NiKF4 (P2_1/c, no. 14) was studied in r²SCAN+rVV10, where its density ρ equals 3.72 g/cc, its formation energy with respect to competing phases equals 33 meV atom⁻¹ and its cohesive energy (E_coh) equals 4.00 eV atom⁻¹.